{"compound": "galena (PbS)", "method": "hybrid DFT (HSE06)", "calculated E_g [eV]": 0.9, "experiment": "band gap = 0.41 eV (direct)"}
{"compound": "NbWS4", "system": "neutral S vacancy (next to 1 Nb and 2 W) in a sheet, 36-atom cell, from the pure elements", "method": "MACE-MPA-0 (machine-learned potential)", "formation enthalpy [eV]": 2.4}
{"compound": "TaAsP", "space_group": "C2/m", "system": "(010) surface, 10.0 Å film", "method": "r2SCAN+rVV10", "workfunction [eV]": 4.8}
{"compound": "(001)-oriented B20 NiSi surface", "space_group": "No. 198", "system": "11.3 Å thick layer", "method": "WC", "workfunction [eV]": 4.8, "experiment": "NiSi (Pnma): work function = 4.82 eV"}
{"compound": "(100)-oriented NbAs₂ surface", "space_group": "No. 12", "system": "12.1 Å thick layer", "method": "DFT (LDA)", "workfunction [eV]": 4.9}
{"compound": "Ge₂S₂TeSe", "system": "two-dimensional crystal", "method": "rSCAN", "electronic density of states near the Fermi level (within about 0.4 eV) [states/eV per atom]": 0.259}
{"compound": "CuS₂", "space_group": "No. 205", "method": "DFT (LDA)", "electronic density of states near the Fermi level (within about 0.4 eV) [states/eV per atom]": 0.453}
{"compound": "La₂FeCoSi₂", "space_group": "No. 115", "system": "Au dopant on a Co site (AuCo), 1 in every 4 substituted", "method": "DFT (PBEsol)", "remark": "doubtful: the average over energy may be far from the value at the Fermi level itself, and can even change the other way", "electronic density of states near the Fermi level (within about 0.4 eV) [states/eV per atom]": 0.650}
{"compound": "CsVBr3", "space_group": "P63/mmc", "system": "neutral V vacancy, 30-atom cell", "method": "DFT (r2SCAN)", "remark": "not the ground state", "mean outward displacement of first-shell atoms from the defect site [angstrom]": 0.272, "max. displacement of host atoms [angstrom]": 0.379}
{"compound": "(10-10)-oriented TiTaAlC surface", "space_group": "No. 164", "system": "5.3 Å thick layer", "method": "DFT (PBE)", "avg. NN distance r_NN [angstrom]": 2.268, "slab thickness d between the centres of the outermost atoms [angstrom]": 6.031, "minimum distance between any two atoms [angstrom]": 2.064}
{"compound": "Li₂AgCd", "system": "(110) slab, film thickness ~9 Å", "method": "DFT (PBEsol)", "a [angstrom]": 4.568, "lattice parameter b [angstrom]": 6.460, "avg. NN distance r_NN [angstrom]": 2.742, "thickness between the outermost atoms [angstrom]": 7.146}
{"compound": "HfZrO₄", "space_group": "No. 7", "system": "neutral Li interstitial defect (Liᵢ), 24-atom supercell, referenced to the pure elements", "method": "MACE-MPA-0+D3(BJ) (machine-learned potential)", "formation enthalpy [eV]": -0.1}